Cd$_3$CrTe$_4$ [I$\bar{4}$2m] was studied in r2SCAN, where its total magnetic moment per atom equals 0.50 Bohr magnetons per atom. Ba$_2$CoSbO$_6$ [P4mm] was studied in HSE06, where its total magnetic moment per atom equals 0.00 Bohr magnetons per atom. Ba3GeO5 [I4/mcm] was studied in PBE, where its total magnetic moment per atom equals 0.00 Bohr magnetons per atom. Within r2SCAN, TaNbN [P31m] is found to have a total magnetic moment per atom of 0.00 Bohr magnetons per atom. Lu$_2$WO$_5$ [C2/m] was studied in r2SCAN, where its total magnetic moment per atom equals 0.00 Bohr magnetons per atom. MgCuAs [Pmm2] was studied in r2SCAN, where its total magnetic moment per atom equals 0.00 Bohr magnetons per atom. Within optB86b-vdW, KAuI$_4$ [P2$_1$/c] is found to have a total magnetic moment per atom of 0.00 Bohr magnetons per atom. Within PBE, NaLaAsH [P$\bar{6}$m2] is found to have a total magnetic moment per atom of 0.00 Bohr magnetons per atom. Within r2SCAN, VMoB$_4$ [P6/mmm] is found to have a total magnetic moment per atom of 0.00 Bohr magnetons per atom. Cs$_7$Bi$_5$Sb$_6$ [R$\bar{3}$m] was studied in r2SCAN+rVV10, where its total magnetic moment per atom equals 0.00 Bohr magnetons per atom. Tl$_2$ThCl$_6$ [P312] was studied in r2SCAN+rVV10, where its total magnetic moment per atom equals 0.00 Bohr magnetons per atom. LiCaAu [F$\bar{4}$3m] was studied in r2SCAN, where its total magnetic moment per atom equals 0.00 Bohr magnetons per atom. Li$_2$NbSe$_2$Br [P$\bar{6}$m2] was studied in HSE06+D3, where its total magnetic moment per atom equals 0.00 Bohr magnetons per atom. Within r2SCAN+U, Ba$_2$Fe$_2$O$_5$ [Pmma] is found to have a total magnetic moment per atom of 0.00 Bohr magnetons per atom. Ti$_2$W$_3$Ru$_3$ [P4/mmm] was studied in r2SCAN, where its total magnetic moment per atom equals 0.00 Bohr magnetons per atom. YbNiBiF [P4/nmm] was studied in r2SCAN (remark: the magnetic order is undecided), where its total magnetic moment per atom equals 0.21 Bohr magnetons per atom.